Computed values

## ZnSnAsP (I212121), (121) surface
DFT (r2SCAN) results
surface energy per unit area: 0.8 J m-2